Computed values

Within DFT-r2SCAN, tetragonal BaOs2Ir2B4 in P-4, no. 81 is found to have an elastic shear modulus of 121 GPa and a Young's modulus of 310 GPa. monoclinic Tl2GeS4 in P2_1/c, no. 14 was studied in r2SCAN+rVV10, where its elastic shear modulus equals 9 GPa and its Young's modulus equals 23 GPa. rhombohedral Cs2Pt3HfTe6 in R-3m, no. 166 was studied in r2SCAN+rVV10, where its elastic shear modulus equals 12 GPa and its Young's modulus equals 31 GPa. rhombohedral Zn3FeTi4O12 in R3, no. 146 was studied in DFT-r2SCAN, where its elastic shear modulus equals 78 GPa and its Young's modulus equals 207 GPa. La2NiTiO6 in P21/m was studied in r2SCAN+U, where its elastic shear modulus equals 82 GPa and its Young's modulus equals 210 GPa. Within r2SCAN+U, monoclinic iron(III) vanadate in C2/m, no. 12 is found to have an elastic shear modulus of 48 GPa and a Young's modulus of 128 GPa. Within r2SCAN+rVV10, hexagonal HgGa2Te2 in P-6m2, no. 187 is found to have an elastic shear modulus of 14 GPa and a Young's modulus of 35 GPa. Within DFT-r2SCAN, tetragonal TaNb2HO3 in P4/mmm, no. 123 is found to have an elastic shear modulus of 152 GPa and a Young's modulus of 385 GPa. tetragonal CrGeAsO6 in P4_2nm, no. 102 was studied in r2SCAN+U, where its elastic shear modulus equals 141 GPa and its Young's modulus equals 354 GPa. Within r2SCAN+U, orthorhombic V2Mo3O14 in Pmn2_1, no. 31 is found to have an elastic shear modulus of 45 GPa and a Young's modulus of 116 GPa. rhombohedral ordered Sn0.125Ge0.25Si0.625 in R-3m, no. 166 was studied in DFT-r2SCAN, where its elastic shear modulus equals 56 GPa and its Young's modulus equals 137 GPa. tetragonal Ba2TaVO6 in I4/mmm, no. 139 was studied in r2SCAN+U, where its elastic shear modulus equals 103 GPa and its Young's modulus equals 256 GPa. Within r2SCAN+rVV10, triclinic NbTe3I in P-1, no. 2 is found to have an elastic shear modulus of 7.3 GPa and a Young's modulus of 19 GPa. Ca4AcIr in I4/m was studied in DFT-r2SCAN, where its elastic shear modulus equals 14 GPa and its Young's modulus equals 34 GPa. Within DFT-PBEsol, trigonal Ca2Th4P5 in P-3m1, no. 164 is found to have an elastic shear modulus of 28 GPa and a Young's modulus of 73 GPa. monoclinic nitrosonium hexafluorophosphate in Cc, no. 9 was studied in r2SCAN+rVV10, where its elastic shear modulus equals 8 GPa and its Young's modulus equals 23 GPa. Within DFT-r2SCAN, L12 FeNi3 in Pm-3m is found to have an elastic shear modulus of 106 GPa and a Young's modulus of 272 GPa. orthorhombic AsP in Pnma, no. 62 was studied in r2SCAN+D4, where its elastic shear modulus equals 23 GPa and its Young's modulus equals 55 GPa. rhombohedral CaZrSe2 in R-3m, no. 166 was studied in DFT-r2SCAN, where its elastic shear modulus equals 35 GPa and its Young's modulus equals 91 GPa. rhombohedral Tl4Ni3PdO14 in R-3m, no. 166 was studied in r2SCAN+U, where its elastic shear modulus equals 96 GPa and its Young's modulus equals 249 GPa. rhombohedral Cu2VTe2 in R-3m, no. 166 was studied in r2SCAN+rVV10, where its elastic shear modulus equals 34 GPa and its Young's modulus equals 89 GPa. Within DFT-r2SCAN, tetragonal Ba2TiNb4O9 in P4/mmm, no. 123 is found to have an elastic shear modulus of 117 GPa and a Young's modulus of 293 GPa. Within r2SCAN+rVV10, tetragonal zinc silicon arsenide in P-42c, no. 112 is found to have an elastic shear modulus of 48 GPa and a Young's modulus of 120 GPa. Within DFT-r2SCAN, AgIr3O8 in C2/m is found to have an elastic shear modulus of 91 GPa and a Young's modulus of 242 GPa. Ni9In7Ga2 in P-62m was studied in DFT-r2SCAN, where its elastic shear modulus equals 58 GPa and its Young's modulus equals 151 GPa. Within r2SCAN+rVV10, trigonal AgTe in P-3m1, no. 164 is found to have an elastic shear modulus of 3 GPa and a Young's modulus of 9 GPa. tetragonal Ca3LaIr in P4/mmm, no. 123 was studied in DFT-PBEsol, where its elastic shear modulus equals 18 GPa and its Young's modulus equals 45 GPa. monoclinic Ho6ReO12 in P2_1/c, no. 14 was studied in DFT-r2SCAN, where its elastic shear modulus equals 69 GPa and its Young's modulus equals 180 GPa. Within DFT-r2SCAN, MgNi in Fd-3m is found to have an elastic shear modulus of 55 GPa and a Young's modulus of 134 GPa. CuAuAl2O4 in P-6m2 was studied in r2SCAN+U, where its elastic shear modulus equals 80 GPa and its Young's modulus equals 211 GPa. tetragonal Tl2GaGe2Si2BO12 in I-4, no. 82 was studied in DFT-r2SCAN, where its elastic shear modulus equals 28 GPa and its Young's modulus equals 73 GPa. Within r2SCAN+rVV10, orthorhombic ZnGa4P4S in Imm2, no. 44 is found to have an elastic shear modulus of 52 GPa and a Young's modulus of 130 GPa.